Simulation summary

Compound & Case & Theory & Remark & Result \\
\hline
free-standing (010) slab of polar orthorhombic (Pca21) ZrO2 with 6 cation layers & polar axis along c, 2 O per surface replaced by 2 F each, per 27 Å² cell & r2SCAN+rVV10 & not checked against measurements; it may have no barrier to the lower form; only metastable; the k-mesh can miss a band edge & ionization energy of the surface with the higher vacuum level 9.65 eV; ionisation energy on the lower-vacuum-level side 7.83 eV; electron affinity of the surface with the higher vacuum level 5.35 eV; E_vac − E_CBM on the side where the vacuum level is lower 3.54 eV; calculated energy band gap (counting any surface states) 4.30 eV \\
M-phase (P21/c) Hf0.5Zr0.5O2 (010) film with 5 layers of metal ions and vacuum on both sides & alternating Hf and Zr planes, bare surfaces & HSE06 on r2SCAN+rVV10 geometries & this method missed its lab check; it may have no barrier to the lower form; only metastable; the k-mesh can miss a band edge & ionisation energy from the bulk band edge (face with the higher vacuum level) 8.90 eV; IP (bulk VBM, lower-vacuum-level side) 8.73 eV \\
free-standing (101) slab of polar orthorhombic (Pca21) HfO2 with 8 cation layers & polar axis along c, under +1.5% biaxial strain, 1 OH⁻ adsorbed on the positive surface and 1 H⁺ on the negative surface per 37 Å² cell & r2SCAN+rVV10 & the same calculation in HSE06 missed its lab check; sensitive to the arrangement of H; the k-mesh can miss a band edge & ionization energy from the bulk VBM at the positive polar surface 7.60 eV; ionisation energy I from bulk E_v at the surface with negative bound charge 5.96 eV \\